DFT (PBEsol) gives anatase-type TiO2 ((100) film at -3% biaxial strain, space group Imma, the ideal anatase cell's axes) (remark: the same calculation in PBEsol on the r2SCAN+rVV10 structure missed its lab check; its symmetry isn't settled) an optical permittivity along a of 6.54, an optical permittivity along b of 7.12 and an optical permittivity along c of 6.13.